Simulation summary

Crystal  Functional  Magnitude of the dipole moment [D]
gaseous Zr(C2H5)2Cl2  ωB97X-D3(BJ)  3.95